Calculated properties

With WC, we obtain for ilmenite-type NiTiO3 (at 12 GPa) a largest spin moment on one atom of 1.503 μB. As measured, NiTiO3 (ilmenite, R-3) at ambient pressure has an ordered moment of 2.25 μB (for Ni). With PBEsol+SOC, we obtain for TaMnRhPt (Pmmm) (spins up-up-down) a largest spin moment on one atom of 2.260 μB and a largest orbital moment on one atom, in size of 0.027 μB. With rVV10, we obtain for LuFe2CoC (P4/mmm) (remark: doubtful: the result may owe much to the strain of another method's geometry) a largest spin moment on one atom of 1.071 μB. Calculations on Sr2ZrIrO6 (C2/m) (at 4 GPa) with HSE06 yield a largest spin moment on one atom of 0.577 μB. Calculations on Mg4MnCd3S4Te4 (Cm) (+4.5% uniaxial strain along [010]) with HSE06 yield a largest spin moment on one atom of 4.510 μB. Calculations on RbPrSe2 (R-3m) (+2.4% biaxial strain in the (10-10) plane, other dimensions held) with HSE06 yield a largest spin moment on one atom of 1.914 μB. Calculations on MnS6F2 (C2/m) (spins alternating (010) planes) with BEEF-vdW yield a largest spin moment on one atom of 4.513 μB. Calculations on C10H2CuF12O4 (P-1) (at 2 GPa) with rVV10 yield a largest spin moment on one atom of 0.592 μB.